Relaxed structures from a DFT study of a free-standing (110) film of 6 cation layers cut from rutile (P42/mnm) TiO2; 2×1 cell, bare, doped with 2 Sm for Ti and 1 O vacancy per 38 Å² cell

They can include metastable forms, forms that only their symmetry keeps from distorting, and reference structures, such as a clean host or a free molecule. Many lattices were held, and may come from another functional. Learned potentials proposed many of the starting structures, and made any amorphous part.

A film (47 O, 2 Sm and 22 Ti atoms), relaxed in r2SCAN+rVV10:
71
Lattice="5.9013 0 0 0 6.4826 0 0 0 33.1" pbc="T T F"
O 0.086 3.139 7.005
O 3.037 3.139 7.005
O 1.561 1.114 8.149
O 4.514 1.114 8.149
Ti 1.561 3.134 8.065
Ti 4.511 3.134 8.065
O 1.561 5.158 8.157
O 4.514 5.158 8.157
Ti 0.087 6.378 8.483
Ti 3.038 6.378 8.489
O 0.087 3.138 9.553
O 3.038 3.138 9.552
O 0.088 6.39 10.279
O 3.039 6.39 10.279
Ti 0.089 3.156 11.381
Ti 3.04 3.156 11.382
O 1.565 1.86 11.544
O 4.515 1.86 11.544
O 1.564 4.436 11.534
O 4.514 4.436 11.534
Ti 1.556 6.4 11.671
Ti 4.523 6.4 11.671
O 0.089 6.388 12.826
O 3.04 6.388 12.829
O 0.091 3.157 13.539
O 3.042 3.157 13.542
Ti 1.555 3.156 14.742
Ti 4.51 3.156 14.747
O 1.57 1.171 14.805
O 4.514 1.171 14.804
O 1.572 5.14 14.812
O 4.514 5.14 14.812
Ti 3.04 6.4 14.859
Ti 0.089 6.395 14.955
O 0.094 3.155 16.085
O 3.046 3.153 16.098
O 0.091 6.403 16.806
O 3.046 6.406 16.797
Ti 0.095 3.16 18.022
Ti 3.051 3.16 18.019
O 1.571 1.882 18.072
O 4.522 1.884 18.076
O 1.572 4.44 18.059
O 4.519 4.438 18.066
Ti 1.623 6.399 18.096
Ti 4.462 6.4 18.106
O 0.093 6.4 19.337
O 3.042 6.395 19.322
O 0.109 3.182 20.017
O 3.04 3.17 20.082
Ti 0.086 6.418 21.15
Ti 1.475 3.181 21.221
O 1.536 1.18 21.398
O 4.523 1.177 21.377
O 1.532 5.157 21.398
O 4.554 5.162 21.435
Ti 4.386 3.17 21.468
Ti 3.037 6.419 21.623
O 0.089 3.105 22.541
O 3.084 3.203 22.733
O 3.045 6.421 23.394
O 5.665 1.158 24.221
O 0.608 4.88 24.209
Ti 0.189 3.011 24.466
Sm 2.93 4.68 24.903
Sm 3.384 1.342 25.149
Ti 0.212 6.246 25.299
O 1.694 2.829 25.442
O 4.607 3.236 25.453
O 4.503 6.052 26.073
O 1.814 6.373 26.095

A film (47 O, 2 Sm and 22 Ti atoms), relaxed in r2SCAN+rVV10:
71
Lattice="5.9013 0 0 0 6.4826 0 0 0 33.1" pbc="T T F"
O 0.071 3.188 7.015
O 3.022 3.188 7.015
Ti 1.548 3.191 8.075
Ti 4.499 3.191 8.075
O 1.545 1.167 8.166
O 4.497 1.167 8.167
O 1.545 5.211 8.16
O 4.497 5.211 8.16
Ti 0.07 6.43 8.493
Ti 3.021 6.43 8.499
O 0.069 3.187 9.563
O 3.02 3.187 9.563
O 0.069 6.419 10.289
O 3.02 6.42 10.289
Ti 0.068 3.168 11.392
Ti 3.019 3.169 11.393
O 1.544 1.89 11.544
O 4.494 1.89 11.545
O 1.543 4.466 11.552
O 4.493 4.466 11.552
Ti 1.536 6.406 11.679
Ti 4.503 6.406 11.68
O 0.068 6.42 12.835
O 3.018 6.421 12.838
O 0.065 3.175 13.547
O 3.016 3.175 13.55
O 1.542 1.191 14.817
O 4.487 1.191 14.816
Ti 1.544 3.177 14.751
Ti 4.498 3.176 14.754
O 1.544 5.16 14.815
O 4.487 5.16 14.814
Ti 3.017 6.423 14.867
Ti 0.066 6.412 14.96
O 0.064 3.175 16.092
O 3.014 3.174 16.106
O 0.059 6.414 16.813
O 3.013 6.415 16.804
Ti 0.05 3.169 18.027
Ti 3.007 3.171 18.027
O 1.538 1.893 18.074
O 4.487 1.895 18.078
O 4.485 4.449 18.075
O 1.538 4.451 18.07
Ti 1.585 6.409 18.101
Ti 4.426 6.41 18.112
O 0.057 6.413 19.342
O 3.008 6.409 19.328
O 0.072 3.183 20.02
O 3.003 3.177 20.091
Ti 1.43 3.185 21.225
Ti 0.047 6.423 21.156
O 1.492 1.189 21.408
O 4.489 1.186 21.386
O 1.495 5.165 21.395
O 4.512 5.169 21.429
Ti 4.341 3.176 21.481
Ti 2.999 6.423 21.615
O 0.054 3.143 22.545
O 3.05 3.197 22.756
O 3.004 6.424 23.384
O 5.589 1.236 24.218
O 0.519 4.956 24.212
Ti 0.107 3.092 24.476
Sm 2.844 4.757 24.952
Sm 3.29 1.425 25.084
Ti 0.118 6.33 25.301
O 1.605 2.902 25.454
O 4.522 3.304 25.465
O 4.408 6.154 26.073
O 1.727 6.469 26.085

A film (47 O, 2 Sm and 22 Ti atoms), relaxed in r2SCAN+rVV10:
71
Lattice="5.9013 0 0 0 6.4826 0 0 0 33.2" pbc="T T F"
O 0.095 3.121 7.015
O 3.046 3.122 7.016
Ti 1.57 3.12 8.075
Ti 4.521 3.12 8.075
O 1.57 1.098 8.16
O 4.523 1.098 8.16
O 1.57 5.142 8.166
O 4.523 5.142 8.166
Ti 0.097 6.362 8.493
Ti 3.047 6.362 8.498
O 0.096 3.121 9.564
O 3.047 3.121 9.562
O 0.098 6.371 10.289
O 3.049 6.37 10.288
Ti 0.097 3.141 11.394
Ti 3.048 3.141 11.391
O 1.574 4.416 11.545
O 4.523 4.416 11.545
O 1.575 1.841 11.552
O 4.524 1.841 11.552
Ti 1.567 6.387 11.681
Ti 4.533 6.387 11.68
O 0.099 6.369 12.836
O 3.05 6.369 12.839
O 0.101 3.131 13.553
O 3.052 3.131 13.555
O 1.579 1.145 14.817
O 4.524 1.145 14.817
Ti 1.575 3.131 14.76
Ti 4.524 3.131 14.761
O 1.581 5.115 14.82
O 4.524 5.115 14.821
Ti 3.051 6.378 14.871
Ti 0.101 6.366 14.96
O 0.103 3.132 16.102
O 3.054 3.131 16.116
O 0.104 6.376 16.815
O 3.053 6.378 16.806
Ti 0.11 3.141 18.032
O 1.582 1.86 18.087
O 4.53 1.858 18.084
Ti 3.054 3.143 18.052
O 1.582 4.413 18.084
O 4.529 4.415 18.081
Ti 1.635 6.386 18.109
Ti 4.479 6.386 18.104
O 0.106 6.375 19.339
O 3.054 6.377 19.329
O 0.105 3.136 20.032
O 3.072 3.135 20.111
Ti 4.659 3.135 21.239
Ti 0.106 6.375 21.153
O 1.553 1.148 21.405
O 4.566 1.147 21.39
O 1.555 5.12 21.407
O 4.566 5.12 21.392
Ti 1.737 3.135 21.51
Ti 3.059 6.377 21.592
O 0.143 3.132 22.568
O 3.043 3.133 22.796
O 2.988 6.377 23.353
O 5.442 1.293 24.18
O 5.445 4.975 24.177
Ti 5.814 3.134 24.514
Sm 3.046 1.482 24.988
Sm 3.044 4.785 24.983
Ti 5.795 6.374 25.258
O 1.479 3.133 25.355
O 4.403 3.135 25.689
O 1.588 6.374 25.864
O 4.263 6.372 26.185

A film (47 O, 2 Sm and 22 Ti atoms), relaxed in r2SCAN+rVV10:
71
Lattice="5.9013 0 0 0 6.4826 0 0 0 34" pbc="T T F"
O 2.772 3.065 7
O 5.723 3.064 6.996
Ti 1.295 3.061 8.057
Ti 4.25 3.061 8.056
O 1.298 1.042 8.159
O 4.249 1.042 8.158
O 1.298 5.084 8.164
O 4.249 5.084 8.163
Ti 2.774 6.304 8.499
Ti 5.724 6.304 8.501
O 2.772 3.066 9.541
O 5.722 3.066 9.55
O 2.776 6.313 10.29
O 5.724 6.313 10.292
Ti 2.773 3.082 11.354
Ti 5.72 3.083 11.382
O 1.301 1.787 11.541
O 4.245 1.787 11.543
O 1.3 4.359 11.539
O 4.245 4.359 11.54
Ti 1.299 6.329 11.689
Ti 4.249 6.328 11.696
O 2.773 6.316 12.846
O 5.726 6.316 12.844
O 2.761 3.068 13.539
O 5.722 3.069 13.539
Ti 1.247 3.07 14.648
O 1.295 1.093 14.834
O 4.25 1.089 14.842
Ti 4.11 3.071 14.826
O 1.295 5.048 14.822
O 4.251 5.052 14.829
Ti 2.775 6.309 14.959
Ti 5.735 6.309 14.951
O 2.818 3.079 16.138
O 5.728 3.075 16.09
O 2.768 6.302 16.827
O 5.755 6.301 16.831
Ti 5.756 3.068 17.853
Ti 4.255 6.422 18.035
O 1.279 4.308 18.146
O 1.281 1.8 18.213
O 4.283 1.812 18.158
Ti 2.756 3.065 18.279
O 4.326 4.298 18.296
Ti 1.296 6.296 18.341
O 2.842 6.225 19.324
O 5.685 6.242 19.378
O 2.762 3.173 20.143
Sm 4.257 4.877 20.759
O 5.861 3.262 21.006
Ti 1.587 3.266 21.649
O 4.075 0.272 21.901
O 2.154 5.039 21.948
O 1.614 1.434 22.043
Ti 2.494 0.074 22.897
Sm 5.371 1.579 23.086
O 3.771 3.31 23.432
O 0.845 3.464 23.572
O 0.998 0.19 24.267
O 3.691 0.285 24.412
Ti 3.715 3.45 25.171
Ti 0.821 3.578 25.304
O 5.228 2.173 25.463
O 2.297 4.73 25.625
O 2.237 2.274 25.721
O 5.163 4.685 25.672
Ti 5.068 0.149 25.946
Ti 2.159 0.307 25.881
O 0.701 0.231 26.933
O 3.678 0.236 27.004

A film (47 O, 2 Sm and 22 Ti atoms), relaxed in r2SCAN+rVV10:
71
Lattice="5.9013 0 0 0 6.4826 0 0 0 33.8" pbc="T T F"
O 0.31 3.352 7.02
O 3.259 3.352 7.021
Ti 1.784 3.355 8.078
Ti 4.735 3.355 8.076
O 1.785 1.337 8.24
O 4.737 1.336 8.234
O 1.785 5.371 8.234
O 4.737 5.371 8.228
Ti 0.31 0.113 8.588
Ti 3.263 0.111 8.593
O 0.305 3.354 9.568
O 3.263 3.355 9.57
O 0.305 0.105 10.376
O 3.272 0.103 10.376
Ti 0.308 3.343 11.371
Ti 3.258 3.344 11.371
O 1.786 2.067 11.582
O 4.733 2.067 11.6
O 1.785 4.626 11.589
O 4.733 4.626 11.612
Ti 1.785 0.099 11.797
Ti 4.75 0.102 11.819
O 0.329 0.104 12.939
O 3.256 0.117 12.96
O 0.314 3.333 13.55
O 3.215 3.345 13.581
Ti 1.712 3.275 14.668
Ti 4.675 3.45 14.74
O 4.763 5.349 14.897
O 1.773 1.381 14.996
O 4.793 1.389 14.997
Ti 3.319 0.191 15.149
O 1.805 5.276 15.101
Ti 0.315 0.125 15.323
O 0.256 3.412 16.11
O 3.43 3.33 16.212
O 3.355 0.041 16.927
O 0.382 6.479 17.114
Sm 1.922 4.745 17.457
Ti 4.953 3.167 17.65
O 4.056 4.485 18.488
O 4.569 1.663 18.556
O 0.638 3.344 18.577
Ti 4.094 6.338 18.849
Sm 0.86 1.385 19.578
O 2.477 6.295 19.562
O 5.292 6.257 20.271
O 2.309 2.895 20.94
O 5.377 2.89 21.005
Ti 3.831 2.974 21.968
O 0.948 0.971 22.067
O 3.812 0.996 22.202
Ti 0.897 3.101 22.194
O 0.923 4.946 22.209
O 3.813 4.923 22.168
Ti 5.297 6.23 22.27
Ti 2.393 6.224 22.478
O 2.391 2.953 23.504
O 5.305 2.955 23.504
O 2.367 6.232 24.232
O 5.328 6.232 24.179
Ti 2.376 2.968 25.291
Ti 5.319 2.97 25.284
O 0.897 1.753 25.631
O 3.846 1.752 25.637
O 0.897 4.199 25.6
O 3.846 4.198 25.609
Ti 0.871 6.215 25.703
Ti 3.864 6.215 25.708
O 2.37 6.208 26.743
O 5.32 6.207 26.78

A film (47 O, 2 Sm and 22 Ti atoms), relaxed in r2SCAN+rVV10:
71
Lattice="5.9013 0 0 0 6.4826 0 0 0 33.9" pbc="T T F"
O 0.536 3.773 6.98
O 3.482 3.772 6.977
Ti 2.005 3.773 8.036
Ti 4.954 3.774 8.036
O 2.014 1.756 8.145
O 4.95 1.755 8.141
O 1.995 5.792 8.141
O 4.969 5.794 8.134
Ti 0.53 0.549 8.483
Ti 3.477 0.515 8.476
O 0.532 3.745 9.537
O 3.508 3.811 9.528
O 3.471 0.494 10.259
O 0.523 0.553 10.272
Ti 3.476 3.776 11.348
O 2.055 2.48 11.428
Ti 0.564 3.713 11.355
Ti 4.937 0.412 11.601
O 4.941 2.514 11.642
O 4.998 5.043 11.553
O 1.98 5.072 11.561
Ti 1.977 0.528 11.77
O 0.456 0.61 12.841
O 3.496 0.648 12.805
O 0.774 3.433 13.484
O 3.469 3.859 13.472
Sm 4.91 2.2 14.265
Ti 2.098 3.841 14.579
O 1.569 5.556 15.213
O 4.117 0.115 15.338
O 2.85 2.451 15.662
O 5.432 3.979 15.894
O 0.553 1.22 15.973
Ti 5.619 5.796 15.965
Ti 2.367 0.604 16.052
O 2.561 6.282 17.666
O 5.534 6.06 17.786
Sm 5.581 2.811 17.876
O 1.277 4.181 18.804
O 3.932 4.192 18.82
O 1.267 1.583 18.949
O 3.94 1.592 18.874
Ti 4.057 6.094 19.121
Ti 1.135 6.107 19.16
Ti 2.615 2.888 19.27
O 2.599 6.08 20.342
O 5.534 6.124 20.319
O 2.608 2.936 21.125
O 5.551 2.927 21.159
Ti 1.075 2.909 22.276
Ti 4.132 2.91 22.285
O 1.131 0.955 22.359
O 4.07 0.956 22.365
O 1.123 4.873 22.396
O 4.079 4.873 22.403
Ti 2.601 6.148 22.548
Ti 5.55 6.156 22.539
O 2.601 2.91 23.676
O 5.557 2.903 23.679
O 2.6 6.175 24.374
O 5.553 6.183 24.366
Ti 2.603 2.931 25.448
Ti 5.555 2.928 25.485
O 1.124 1.711 25.804
O 4.082 1.711 25.803
O 1.122 4.154 25.783
O 4.084 4.154 25.781
Ti 1.127 6.175 25.864
Ti 4.077 6.175 25.864
O 2.602 6.168 26.923
O 5.552 6.167 26.922
